Calculated properties

rhombohedral palladium nickel germanide Pd2NiGe4 (R-3m) | DFT-PBEsol | bulk modulus 129 GPa